Crystal, Symmetry, Case, Theory, Remark, Result
CsTl2NbTe4, I-42m, -, r²SCAN+SOC, doubtful, hole mass (harmonic mean over directions) 0.815 m_e
La2SnI2, P-3m1, "sheet, 2 layers", rVV10, doubtful: the gap is so narrow that the bands may be inverted, hole mass (harmonic mean over directions) 0.524 m_e
Al₃GaS₄F₄, P3m1, -, PBEsol+D3(BJ), -, hole mass (harmonic mean over directions) 1.970 m_e
MgCd3Zn2Te5S, Cm, -, r2SCAN, -, hole mass (harmonic mean over directions) 0.309 m_e; energy of mixing from MgCd3Zn2S6 and MgCd3Zn2Te6 in the Cm structure 45.47 meV/atom
Zn₃Sn₅O₈, P4mm, -, HSE06, -, hole mass (harmonic mean over directions) 1.512 m_e
CsTaP2O8, C2/m, -, LDA, doubtful, hole mass (harmonic mean over directions) 3.711 m_e
MnGa₂O₄, C2/m, -, BEEF-vdW, not the ground state; doubtful, hole mass (harmonic mean over directions) 1.554 m_e
AgMn₂AsTe₄, I4̄2m, -, r2SCAN, not the ground state, hole mass (harmonic mean over directions) 0.822 m_e; largest spin moment on one atom 4.384 μB
SrCa₅Ga₄P₈, C2, -, SCAN+rVV10, -, hole mass (harmonic mean over directions) 0.326 m_e
MgZn₂Al₃Sb₃Te₃, Cm, -, WC, -, hole mass (harmonic mean over directions) 0.194 m_e; energy of mixing from ZnAlSbTe and MgAlSbTe in the R3m structure 0.459 meV/atom
YSiTe₃, P3̄1m, -, optB88-vdW, -, hole mass (harmonic mean over directions) 0.349 m_e
ordered ZnSe₀.₅Te₀.₅, I4̄2d, -, WC, -, hole mass (harmonic mean over directions) 0.204 m_e
PbGeI4, C2/m, "sheet, 1 layer", rVV10, doubtful, hole mass (harmonic mean over directions) 1.164 m_e
KNaPdS₂, Cmc2₁, -, HISS, -, hole mass (harmonic mean over directions) 1.490 m_e
KLaZr₂O₆, I4̄2m, -, r2SCAN, -, hole mass (harmonic mean over directions) 1.354 m_e
Mg₂ZnCdS₄, Cm, -, HSE06, -, hole mass (harmonic mean over directions) 0.614 m_e
ordered HfS₀.₅Se₁.₅, Pmn2₁, "sheet, 3L", mTASK, -, hole mass (harmonic mean over directions) 0.235 m_e
BaPdTe, I4₁md, -, r²SCAN+SOC, -, hole mass (harmonic mean over directions) 0.263 m_e
RhTeBr, R3m, -, rVV10, -, hole mass (harmonic mean over directions) 0.905 m_e; shear modulus (Hill average) 15.44 GPa; Young's modulus (Hill average) 40.47 GPa; elastic constant C11 84.53 GPa; elastic constant C12 34.79 GPa; elastic constant C13 17.87 GPa
La₂NSeF, C2/m, -, PBEsol, doubtful, hole mass (harmonic mean over directions) 1.561 m_e
PbGe2Br6, C2/m, "sheet, 1 layer", r2SCAN, -, hole mass (harmonic mean over directions) 1.379 m_e
KNa₂YBr₅Cl, P1, -, PBEsol, doubtful, hole mass (harmonic mean over directions) 6.767 m_e
Sc₄Sb₃AsO₁₂, R3m, -, r2SCAN, doubtful, hole mass (harmonic mean over directions) 1.776 m_e
Ba₃SrCu₂As₂O₂, Pm, -, r2SCAN, -, hole mass (harmonic mean over directions) 0.386 m_e; shear modulus (Hill average) 30.34 GPa; Young's modulus (Hill average) 76.66 GPa; energy of mixing from Ba2CuAsO and Sr2CuAsO in the P21/m structure 15.72 meV/atom; Poisson's ratio (Hill average) 0.263; longitudinal speed of sound in a polycrystal 4.091 km/s
BaAu₂SiSe₄, I222, -, PBEsol, -, hole mass (harmonic mean over directions) 0.321 m_e; shear modulus (Hill average) 9.65 GPa; Young's modulus (Hill average) 26.39 GPa; Poisson's ratio (Hill average) 0.368; longitudinal speed of sound in a polycrystal 2.587 km/s
CdGa₂HfO₆, P3̄m1, -, r2SCAN, doubtful, hole mass (harmonic mean over directions) 2.066 m_e
Sb4In2Se7SCl2, P1, -, PBEsol, doubtful, hole mass (harmonic mean over directions) 0.371 m_e
AsSeCl, P3m1, "sheet, 2 layers", LDA, -, hole mass (harmonic mean over directions) 0.827 m_e
BeZn₃S₄, P4̄3m, -, OFR2, -, hole mass (harmonic mean over directions) 0.472 m_e
CsLiAg2Br4, I222, -, PBEsol, -, hole mass (harmonic mean over directions) 0.726 m_e; highest zone-centre vibration of the computed cell 297.3 cm⁻¹
BeZnS₂, Pmn2₁, -, PBEsol, doubtful, hole mass (harmonic mean over directions) 0.710 m_e
KMg₂Cd₂As₃, R3̄m, -, r2SCAN, -, hole mass (harmonic mean over directions) 0.120 m_e